First-principles data

Formula, Space group, Method, Remark, Energy of mixing from ZnS and MgS in the F-43m structure [meV/atom]
MgZnS2, "P-4m2, #115", HSE06, doubtful: it includes the strain energy of another functional's geometry, 9.911